Calculated properties

With r2SCAN+SOC, we obtain for Na2Hg2CaBi2 (R-3m, No. 166) (-1% biaxial strain in the (0001) plane) a density of electronic states g(E) within roughly 0.2 eV on either side of the Fermi level of 0.334 states/eV per atom.
With HLE17, we obtain for Sr2MnNbO6 (Fm-3m) a density of electronic states g(E) within roughly 0.2 eV on either side of the Fermi level of 0.157 states/eV per atom, a spin polarization near the Fermi level of 100 % and a largest local magnetic moment (spin contribution) of 3.893 Bohr magnetons.